Simulation summary

Calculations on bromine-doped 2H-MoS₂ (P63/mmc) at a doping level of 5.8×10²⁰ atoms/cm³ (1.56% S-site substitution) (bulk, supercell with neutral dopants, fixed undoped r2SCAN+rVV10 lattice, Wyckoff site symmetry m, spin-orbit coupling omitted) with r²SCAN on r²SCAN+rVV10 geometries (remark: not checked against measurements; another form is close in energy, and other methods may prefer it) yield a shift of the valence band maximum on doping, referenced to the host atomic cores of -0.011 eV, a spectral weight retained by the valence band edge of 99 %, a Br character at the top of the valence band of 0.2 %, a minority-spin VBM minus majority-spin VBM of 0.018 eV, an E_C(doped) − E_C(undoped) with the host cores aligned of -0.024 eV and a spectral weight retained by the conduction band edge of 76 %.

With DFT (r2SCAN), we obtain for selenium-doped P6₃mc InN with 2.78% substitution on the nitrogen sublattice (8.9×10²⁰ dopant atoms/cm³) (regularly spaced neutral dopants, constrained to the pristine r2SCAN cell, no SO coupling) (remark: not checked against measurements) a shift of the valence band maximum on doping, referenced to the host atomic cores of -0.032 eV, a spectral weight retained by the valence band edge of 97 % and a Se character at the top of the valence band of 1.4 %.

With TASK on r²SCAN geometries, we obtain for the F-43m BAs host with selenium incorporated at 1.56% of the arsenic lattice positions (5.7×10²⁰ cm⁻³) (regularly spaced neutral dopants, constrained to the pristine r2SCAN cell, no SO coupling) (remark: not checked against measurements) a shift of the valence band maximum on doping, referenced to the host atomic cores of -0.040 eV, a spectral weight retained by the valence band edge of 99 %, a Se character at the top of the valence band of 0.6 %, an E_C(doped) − E_C(undoped) with the host cores aligned of -0.067 eV, a spectral weight retained by the conduction band edge of 97 % and a Se contribution to the conduction band minimum of 3.1 %.

Calculations on 4H-SiC (P63mc) doped with magnesium to 3.0×10²¹ cm⁻³ (6.25% of the carbon sites) (periodic array of neutral dopants, site beside 4 Si (quasi-cubic), at the undoped r2SCAN lattice, site symmetry 1, no spin-orbit coupling) with HSE06 on r²SCAN geometries (remark: not checked against measurements; the structure may be peculiar to so small a cell; another form is close in energy, and other methods may prefer it) yield a shift of the valence band maximum on doping, referenced to the host atomic cores of -0.229 eV, a spectral weight retained by the valence band edge of 76 % and a Mg character at the top of the valence band of 0.1 %.

Calculations on cubic BN (F-43m) with Sn at 6.25% of the B positions and a dopant density of 5.3 × 10²¹ /cm³ (regularly spaced neutral dopants, constrained to the pristine r2SCAN cell, no SO coupling) with LAK on r²SCAN geometries (remark: not checked against measurements) yield a shift of the valence band maximum on doping, referenced to the host atomic cores of 0.000 eV, a spectral weight retained by the valence band edge of 84 %, a Sn character at the top of the valence band of 5.1 %, an E_C(doped) − E_C(undoped) with the host cores aligned of -0.470 eV, a spectral weight retained by the conduction band edge of 93 % and a Sn contribution to the conduction band minimum of 21 %.

With HSE06 on r²SCAN geometries, we obtain for the F-43m ZnSe host with sodium incorporated at 3.12% of the zinc lattice positions (6.9×10²⁰ cm⁻³) (regularly spaced neutral dopants, constrained to the pristine r2SCAN cell, no SO coupling) (remark: not checked against measurements) a shift of the valence band maximum on doping, referenced to the host atomic cores of 0.094 eV, a spectral weight retained by the valence band edge of 93 %, a Na character at the top of the valence band of 0.1 %, an E_C(doped) − E_C(undoped) with the host cores aligned of 0.104 eV, a spectral weight retained by the conduction band edge of 96 % and a Na contribution to the conduction band minimum of 0.2 %.

With DFT (r2SCAN), we obtain for wurtzite CdSe (P63mc) with an Br-for-Se substitution level of 1.39%, 2.4×10²⁰ per cm³ (ordered doping with neutral centers, lattice parameters constrained to undoped r2SCAN+rVV10 values, excluding spin-orbit coupling) (remark: not checked against measurements) a shift of the valence band maximum on doping, referenced to the host atomic cores of -0.022 eV, a spectral weight retained by the valence band edge of 98 %, a Br character at the top of the valence band of 0.1 %, an E_C(doped) − E_C(undoped) with the host cores aligned of -0.028 eV, a spectral weight retained by the conduction band edge of 100 % and a Br contribution to the conduction band minimum of 0.4 %.

Calculations on arsenic-doped 2H-MoS₂ (P63/mmc) at a doping level of 5.8×10²⁰ atoms/cm³ (1.56% S-site substitution) (layered bulk, periodic dopants (q = 0), undoped r2SCAN+rVV10 cell, w/o SOC) with r²SCAN on r²SCAN+rVV10 geometries (remark: not checked against measurements) yield a shift of the valence band maximum on doping, referenced to the host atomic cores of 0.056 eV, a spectral weight retained by the valence band edge of 97 %, an As character at the top of the valence band of 1.5 %, an E_C(doped) − E_C(undoped) with the host cores aligned of 0.014 eV, a spectral weight retained by the conduction band edge of 98 % and an As contribution to the conduction band minimum of 0.2 %.

Calculations on Zn₂SnO₄ (P₄₁₂₂) with Ge/(Ge+Zn) = 3.12% (7.7×10²⁰ cm⁻³) (periodic supercell, dopant charge state q = 0, site next to 6 O, undoped r2SCAN cell parameters, site point group 2, SOC not included) with TASK on r²SCAN geometries (remark: not checked against measurements; another form is close in energy, and other methods may prefer it) yield a shift of the valence band maximum on doping, referenced to the host atomic cores of -0.029 eV, a spectral weight retained by the valence band edge of 89 %, a Ge character at the top of the valence band of 0.0 %, an E_C(doped) − E_C(undoped) with the host cores aligned of -0.210 eV, a spectral weight retained by the conduction band edge of 96 % and a Ge contribution to the conduction band minimum of 2.7 %.

With TASK on r²SCAN geometries, we obtain for In2O3 (Ia-3) with Lu on 1.56% of the In sites (4.8×10²⁰ cm⁻³) (periodic array of neutral dopants, site beside 6 O, at the undoped r2SCAN lattice, site symmetry 2, no spin-orbit coupling) (remark: not checked against measurements; another form is close in energy, and other methods may prefer it) a shift of the valence band maximum on doping, referenced to the host atomic cores of -0.006 eV, a spectral weight retained by the valence band edge of 98 %, a Lu character at the top of the valence band of 0.1 %, an E_C(doped) − E_C(undoped) with the host cores aligned of 0.042 eV, a spectral weight retained by the conduction band edge of 99 % and a Lu contribution to the conduction band minimum of 0.4 %.

Calculations on the F-43m CdTe host with lithium incorporated at 3.12% of the cadmium lattice positions (4.5×10²⁰ cm⁻³) (ordered doping with neutral centers, lattice parameters constrained to undoped r2SCAN+rVV10 values, excluding spin-orbit coupling) with LAK on r²SCAN geometries (remark: not checked against measurements) yield a shift of the valence band maximum on doping, referenced to the host atomic cores of 0.030 eV, a spectral weight retained by the valence band edge of 99 %, a Li character at the top of the valence band of 0.2 %, an E_C(doped) − E_C(undoped) with the host cores aligned of 0.086 eV, a spectral weight retained by the conduction band edge of 98 % and a Li contribution to the conduction band minimum of 0.3 %.

Calculations on rutile GeO₂ (P42/mnm) with Hf at 2.08% of the Ge positions and a dopant density of 7.5 × 10²⁰ /cm³ (regularly spaced neutral dopants, constrained to the pristine r2SCAN cell, no SO coupling) with LAK on r²SCAN geometries (remark: not checked against measurements) yield a shift of the valence band maximum on doping, referenced to the host atomic cores of -0.006 eV, a spectral weight retained by the valence band edge of 99 %, a Hf character at the top of the valence band of 0.0 %, an E_C(doped) − E_C(undoped) with the host cores aligned of 0.104 eV, a spectral weight retained by the conduction band edge of 97 % and a Hf contribution to the conduction band minimum of 0.3 %.

With DFT (r2SCAN), we obtain for wurtzite CdS (P63mc) with an Cl-for-S substitution level of 1.39%, 2.8×10²⁰ per cm³ (ordered doping with neutral centers, lattice parameters constrained to undoped r2SCAN+rVV10 values, excluding spin-orbit coupling) (remark: not checked against measurements) a shift of the valence band maximum on doping, referenced to the host atomic cores of -0.021 eV, a spectral weight retained by the valence band edge of 98 %, a Cl character at the top of the valence band of 0.1 %, an E_C(doped) − E_C(undoped) with the host cores aligned of -0.036 eV, a spectral weight retained by the conduction band edge of 99 % and a Cl contribution to the conduction band minimum of 0.5 %.

Calculations on cubic SiC (3C, F-43m) doped with 7.6×10²⁰ cm⁻³ Mg (1.56% of the C sites) (periodic doping, neutral charge state, lattice vectors held at pristine r2SCAN values, 3m symmetry at the dopant, SOC off) with TASK on r²SCAN geometries (remark: not checked against measurements; another form is close in energy, and other methods may prefer it) yield a shift of the valence band maximum on doping, referenced to the host atomic cores of -0.073 eV, a spectral weight retained by the valence band edge of 87 %, a Mg character at the top of the valence band of 0.1 %, an E_C(doped) − E_C(undoped) with the host cores aligned of 0.007 eV, a spectral weight retained by the conduction band edge of 89 % and a Mg contribution to the conduction band minimum of 1.8 %.

With TASK on r²SCAN geometries, we obtain for wurtzite CdSe (P63mc) with an Ga-for-Cd substitution level of 2.78%, 4.9×10²⁰ per cm³ (ordered doping with neutral centers, lattice parameters constrained to undoped r2SCAN+rVV10 values, excluding spin-orbit coupling) (remark: not checked against measurements) a shift of the valence band maximum on doping, referenced to the host atomic cores of -0.034 eV, a spectral weight retained by the valence band edge of 96 %, a Ga character at the top of the valence band of 0.1 %, an E_C(doped) − E_C(undoped) with the host cores aligned of -0.163 eV, a spectral weight retained by the conduction band edge of 92 % and a Ga contribution to the conduction band minimum of 6.7 %.

With DFT (r2SCAN), we obtain for R3m InGaZnO₄ with 11.1% of the Zn atoms replaced by Re (1.4×10²¹ cm⁻³) (crystal with Ga layers and Zn layers kept apart, neutral dopants (q = 0) in a periodic array, cell vectors fixed at the undoped r2SCAN lattice, site symmetry 1, no spin-orbit interaction) (remark: not checked against measurements; another form is close in energy, and other methods may prefer it) a shift of the valence band maximum on doping, referenced to the host atomic cores of -0.136 eV, a spectral weight retained by the valence band edge of 68 %, a Re character at the top of the valence band of 0.9 % and a minority-spin VBM minus majority-spin VBM of 0.048 eV.